DFT (PBEsol) predicts that a (100)-oriented surface of Al₄Cr₃ [I4/mmm] (6.0 Å film) (remark: doubtful: the run may have ended in a false, metastable or unconverged electronic or spin state) has a closest atom–atom distance of 2.159 Å.
HSE06 hybrid DFT gives the (10-10) surface of Y3As2Bi [P-3m1] (7.2 Å film) (remark: doubtful: this k-mesh is coarse for a metal) an ionization potential (IP) of 4.1 eV.
DFT-LDA gives vanadium incorporated on the molybdenum sublattice in MoHfN₂ [P-6m2] (25% V) a DOS within ~0.4 eV of E_F of 0.439 states/eV per atom.
HSE12 predicts that a (110)-oriented surface of Ni₅Co [P4/mmm] (5.2 Å film) (remark: doubtful: the run may have ended in a false, metastable or unconverged electronic or spin state) has a net magnetic moment μ of 1.1 μB/atom.
HISS predicts that a (001)-oriented surface of Ag₄Zr [Immm] (21.8 Å film) has a DOS within ~0.2 eV of E_F of 0.369 states/eV per atom.
BLYP predicts that a (100)-oriented surface of Cu₃Pd [I4/mmm] (9.2 Å film) has a work function of 4.3 eV.
r2SCAN meta-GGA predicts that the neutral palladium vacancy (site 5 of 5) in Pd₁₄CrTe [P4/mmm] (32-atom cell) has a DOS within ~0.4 eV of E_F of 1.104 states/eV per atom, a spin polarisation in the vicinity of the Fermi level of 21.92 %, a net μ_spin per cell of 5.266 μ_B and a highest spin magnetic moment among all atomic sites of 3.509 μ_B.
r2SCAN meta-GGA gives ordered Hg₀.₆Zn₀.₄Te [Imm2] (remark: doubtful: the gap is so narrow that the bands may be inverted) a conduction-band effective mass of 0.03 m_0.
r2SCAN meta-GGA gives Mg4In3 [P63/m] a DOS within ~0.4 eV of E_F of 0.377 states/eV per atom.
MACE-MPA-0 (machine-learned potential) gives Ag6Cu3Al2Sn4 [C2/m] (remark: doubtful: it includes the strain energy of another functional's geometry) a formation energy referenced to the I4/mmm phases of Ag₂CuSn₂ and Ag₂CuAl₂ of 41.67 meV/atom.
r2SCAN+D3(BJ) gives a freestanding sheet of SnZrS₃Se [Pmn2₁] (2 layers) (remark: doubtful) an ionization potential (IP) of 6.6 eV.
r2SCAN meta-GGA gives NiCo₃ [R-3m] a formation energy per atom of 0.0 eV/atom.
DFT (PBEsol) predicts that a (001)-oriented surface of ThPo₂Br₂ [C2/m] (20.2 Å film) has a DOS within ~0.2 eV of E_F of 0.213 states/eV per atom.
LDA (VWN) predicts that a (001)-oriented surface of Ca₂SrTe₃ [Immm] (6.8 Å film) (remark: doubtful: it includes the strain energy of another functional's geometry) has a surface energy of 0.8 J/m2.
r2SCAN meta-GGA predicts that niobium incorporated on the germanium sublattice in Ag₂GeTe₃ [Cc] (1 in 6) has a net μ_spin per cell of 0.976 μ_B and a highest spin magnetic moment among all atomic sites of 0.551 μ_B.
HSE06 hybrid DFT predicts that a neutral aluminum-on-gallium antisite defect in Al₂GaIn₂N₅ [I-4m2] (50-atom cell) has a computed largest spacing between adjacent energy levels near the Fermi level of 2.085 eV and a computed energy gap between occupied and unoccupied states of 2.085 eV.